HSE06 gives interstitial H in a stack of a-HfO<sub>2</sub> between W(110) electrodes, O-enriched by 6.2 per nm² (interface 1, 7.9 Å from the electrode's outermost plane, within the amorphous HfO<sub>2</sub>, 8.8×10¹³ per cm²) (remark: one site in one model; includes a wider rearrangement of the stack; only one void was searched; not checked against measurements) a formation energy with E<sub>F</sub> at the electrode Fermi level, relative to H<sub>2</sub> molecules of -0.66 eV.
r2SCAN gives N on O's site in a stack of amorphous ZrO<sub>2</sub> between TiN(001) electrodes (mixed Ti/Zr site (1 Ti, 3 Zr), 2.1 Å from the electrode's outermost plane at interface 1, 8.6×10¹³ cm⁻²) (remark: one site in one model; includes another atom's leaving its site; includes a wider rearrangement of the stack; not checked against measurements) an E<sub>f</sub>(E<sub>F</sub>,electrode) relative to molecular N<sub>2</sub> and molecular O<sub>2</sub> of 2.02 eV.
PBEsol gives N_O in the TiN(001)–m-HfO<sub>2</sub>(010)–TiN(001) capacitor stack with 3.7 surplus O per nm² (mixed Hf/Ti site (2 Hf, 1 Ti), 2.1 Å from the electrode's outermost plane at interface 1, 9.4×10¹³ cm⁻²) (remark: one site in one model; not checked against measurements) an E<sub>f</sub>(E<sub>F</sub>,electrode) relative to molecular N<sub>2</sub> and molecular O<sub>2</sub> of 3.36 eV.
LAK predicts that Al on W's site in a stack of orthorhombic Hf0.5Zr0.5O2 between W(001) electrodes (outermost electrode layer at interface 1, site coordinated by 2 Hf + 8 W, 7.5×10¹³ cm⁻²) (remark: one site in one model; not checked against measurements) has a formation energy at the electrode's Fermi level (against fcc Al and bcc W) of -0.97 eV.
HSE06 gives Mo on Al's site in a stack of amorphous Al2O3 between Mo(110) electrodes (2.3 Å from the electrode's outer plane at interface 1, at a site bonded to 4 O, 8.9×10¹³ per cm²) (remark: one site in one model; the defect moves or rebonds away from this site; includes another atom's leaving its site; includes a wider rearrangement of the stack; a hybrid's energy for a metal is a doubtful reference; not checked against measurements) a formation energy at the electrode's Fermi level (against bcc Mo and fcc Al) of 2.61 eV.
HSE06 predicts that an O vacancy in a stack of amorphous HfO2 between TaN(001) electrodes with 4.8 more O per nm² (2.0 Å from the electrode's outer plane at interface 2, at a site bonded to 2 Hf + 1 Ta, 8.0×10¹³ per cm²) (remark: one site in one model; the defect moves or rebonds away from this site; not checked against measurements) has a formation energy with E<sub>F</sub> at the electrode Fermi level, relative to O<sub>2</sub> molecules of 4.77 eV, a reaction energy for O scavenging from this site by an existing N vacancy in the electrode (negative = exothermic) of 3.22 eV and a segregation energy of this site's O to the nearer interface (negative = segregation favored) of 2.23 eV.
r2SCAN predicts that a Ti vacancy in a stack of amorphous SiO2 between TiN(001) electrodes with 1.7 more O per nm² (electrode plane in contact with the oxide, interface 1, first shell of 5 N, defect coverage 8.6×10¹³ cm⁻²) (remark: one site in one model; not checked against measurements) has a formation energy at the electrode's Fermi level (against hcp Ti) of 3.66 eV.
r2SCAN gives O_i in the W(110)-electrode/amorphous Al<sub>2</sub>O<sub>3</sub>/W(110)-electrode stack with 6.2 nm⁻² of excess O (embedded 3.3 Å in the electrode at interface 1, 8.8×10¹³ cm⁻²) (remark: one site in one model; not checked against measurements) a formation energy with E<sub>F</sub> at the electrode Fermi level, relative to O<sub>2</sub> molecules of 0.38 eV.